Computed values

r²SCAN+rVV10 predicts that a surface Si atom (bonded to 3 O, and to O of the adsorbate; 1.1 Å below the adsorbate-free surface's top heavy atom) beside reacted acetylacetone (enol) (turned into C6H11O2 (with CH3 from the slab, on Si)) on amorphous SiO₂ with 4.1 Si-CH₃ groups/nm² (θ = 0.69 nm⁻²) (remark: one small patch, and a learned potential made the glass; other products may be lower) has a shortest bond length Si-O of 1.62 Å, a longest bond length Si-O of 1.64 Å and a bond length Si-O (to the adsorbate) of 1.61 Å.